With PET-OMat-S (machine-learned potential), we obtain for Al4Fe3Mn2 [P-3m1] (remark: without LO-TO splitting) an ω_max(Γ) of 364 cm^-1.